DFT results

| Formula | System | Functional | Remark | Result |
|---|---|---|---|---|
| SiO2(101) surface (α-cristobalite) bearing 4.9 OH/nm² as single silanols | reaction O-H* + MoOCl4 → O-MoCl4(OH)* (addition across a double bond), 1.63 nm² cell | transition-state theory on rev-vdW-DF2//r²SCAN+rVV10 | not checked against measurements; a higher saddle may lie on the way | log10 of the gas-surface reaction rate in s⁻¹ per free site at a reactant gas pressure of 1 Torr and 100 °C -4.7; log10 of the gas-surface reaction rate in s⁻¹ per free site at a reactant gas pressure of 1 Torr and 200 °C -3.7; log10 of the gas-surface reaction rate in s⁻¹ per free site at a reactant gas pressure of 1 Torr and 300 °C -3.1; log10 of the gas-surface reaction rate in s⁻¹ per free site at a reactant gas pressure of 1 Torr and 400 °C -2.6; log₁₀ of the first-order rate constant for reaction from the adsorbed state, in s⁻¹, at 100 °C -1.4; log₁₀ of the first-order rate constant for reaction from the adsorbed state, in s⁻¹, at 200 °C 1.5 |
| otherwise Cl-terminated Si(001)-(2×1) | reaction SiH3CH3(g) → SiH3* + CH3* (dissociative adsorption) at the two atoms of one dimer (bare Si and bare Si), 2.36 nm² cell | transition-state theory on RPBE//r²SCAN+rVV10 | r2SCAN+rVV10 missed its lab check on barriers; a higher saddle may lie on the way | log10 of the pseudo-first-order rate constant (s⁻¹) for reaction of a free site with the gas at 1 Torr and 400 °C -9.3; log10 of the pseudo-first-order rate constant (s⁻¹) for reaction of a free site with the gas at 1 Torr and 600 °C -6.8; log10 of the pseudo-first-order rate constant (s⁻¹) for reaction of a free site with the gas at 1 Torr and 800 °C -5.2; log10 of the pseudo-first-order rate constant (s⁻¹) for reaction of a free site with the gas at 1 Torr and 1000 °C -4.0 |